Formula	Symmetry	Case	Theory	Remark	Result
monoclinic La2 O1 Se2	No. 14	-	DFT-PBEsol	-	hole mass (harmonic mean over directions) 0.710 m_e
cubic Ba2 O6 Ti1 Zr1	No. 225	-	LDA+U	doubtful	hole mass (harmonic mean over directions) 1.156 m_e
BiSbS3	C2/m	sheet, 1 layer	r2SCAN+D3(BJ)	-	hole mass (harmonic mean over directions) 0.593 m_e
skippenite (Bi₂Se₂Te)	No. 166	-	r2SCAN+rVV10	-	hole mass (harmonic mean over directions) 0.148 m_e
monoclinic Ga1 In1 Se2	No. 8	two-dimensional structure, layer count 2	DFT-r2SCAN	-	hole mass (harmonic mean over directions) 2.657 m_e
SiCO4	C2221	-	DFT-PBE	-	hole mass (harmonic mean over directions) 1.944 m_e
trigonal As2 Ba1 Li2 Mg1 O8	No. 147	-	DFT-PBEsol	doubtful	hole mass (harmonic mean over directions) 3.958 m_e
TaNbV2Se10	Cm	-	r2SCAN+rVV10	-	hole mass (harmonic mean over directions) 1.385 m_e
tetragonal N5 Sc4 Y1	No. 87	-	DFT-r2SCAN	-	hole mass (harmonic mean over directions) 0.357 m_e
rhombohedral S1 Se1 W1	No. 160	-	PBE+D3(BJ)	-	hole mass (harmonic mean over directions) 0.712 m_e
In4Br3Cl	Cm	-	revTPSS	-	hole mass (harmonic mean over directions) 0.368 m_e
triclinic Ge1 N8 Si4 Zr1	No. 1	-	DFT-PBE	doubtful	hole mass (harmonic mean over directions) 1.545 m_e
orthorhombic Ge4 Mg1 O6 Sn1	No. 25	-	DFT-r2SCAN	-	hole mass (harmonic mean over directions) 0.811 m_e
orthorhombic O1 S1 Sr1 Zn1	No. 63	-	optB88-vdW	-	hole mass (harmonic mean over directions) 0.616 m_e
monoclinic Hf1 S4 Ti1	No. 7	-	DFT-PBEsol	-	hole mass (harmonic mean over directions) 0.425 m_e
InGa2Al3N6	Cm	-	SCAN	doubtful	hole mass (harmonic mean over directions) 0.679 m_e
trigonal Ge1 O4 Si1	No. 150	-	DFT-PBEsol	doubtful	hole mass (harmonic mean over directions) 2.122 m_e
rhombohedral Bi1 Sb1 Te3	No. 160	two-dimensional structure, layer count 2	PBE+D3(BJ)	-	hole mass (harmonic mean over directions) 0.245 m_e
monoclinic Al4 Ge1 O8	No. 12	-	DFT-PBE	-	hole mass (harmonic mean over directions) 5.210 m_e
MgCdHgZnTe4	C2	-	DFT-PBE	-	hole mass (harmonic mean over directions) 0.160 m_e; energy of mixing from Cd2HgZnTe4 and Mg2HgZnTe4 in the I-4 structure 1.213 meV/atom
monoclinic C1 Li2 O3	No. 12	-	DFT-PBEsol	doubtful	hole mass (harmonic mean over directions) 2.925 m_e
rhombohedral Bi1 Ge1 Sb1 Te4	No. 160	-	r2SCAN+rVV10	-	hole mass (harmonic mean over directions) 0.392 m_e
SrAlInS4	Ama2	-	DFT-PBE	-	hole mass (harmonic mean over directions) 1.017 m_e; energy of mixing from SrIn2S4 and SrAl2S4 in the Cccm structure 7.173 meV/atom
Sb3GaSeS3Te2	Cm	-	vdW-DF-C09	doubtful: the gap is so narrow that the bands may be inverted	hole mass (harmonic mean over directions) 0.336 m_e
cubic Cd4 S1 Se3	No. 215	-	DFT-PBEsol	-	hole mass (harmonic mean over directions) 0.155 m_e; shear modulus (Hill average) 15.77 GPa; Young's modulus (Hill average) 43.14 GPa; energy of mixing from CdSe and CdS in the F-43m structure 4.107 meV/atom; Poisson's ratio (Hill average) 0.368; longitudinal speed of sound in a polycrystal 3.716 km/s
rhombohedral Ge1 Mg1 O6 Sn1 Zn1	No. 146	-	DFT-PBEsol	-	hole mass (harmonic mean over directions) 2.204 m_e; shear modulus (Hill average) 75.69 GPa; Young's modulus (Hill average) 197.1 GPa; elastic constant C11 322.0 GPa; elastic constant C12 140.2 GPa; elastic constant C13 89.08 GPa
orthorhombic Al1 In2 P2 Sb1	No. 44	-	DFT-PBEsol	-	hole mass (harmonic mean over directions) 0.101 m_e; shear modulus (Hill average) 30.53 GPa; Young's modulus (Hill average) 78.70 GPa; Poisson's ratio (Hill average) 0.289; Vickers hardness (empirical estimate) 4.610 GPa
trigonal C2 Hf1 Si1	No. 156	-	DFT-PBEsol	-	hole mass (harmonic mean over directions) 0.793 m_e
tetragonal O5 P1 Ta1	No. 129	-	PW91	doubtful	hole mass (harmonic mean over directions) 1.911 m_e
monoclinic Ge2 Hf1 O8 Sn1	No. 10	-	DFT-PBEsol	-	hole mass (harmonic mean over directions) 1.472 m_e; energy of mixing from HfSn3O8 and HfGe3O8 in the P2/m structure 25.04 meV/atom
orthorhombic Ge1 O8 Si1 Sn1 Zr1	No. 44	-	DFT-r2SCAN	-	hole mass (harmonic mean over directions) 1.588 m_e
tetragonal Al1 Ga1 N4 Sc2	No. 123	-	DFT-PBE	-	hole mass (harmonic mean over directions) 0.264 m_e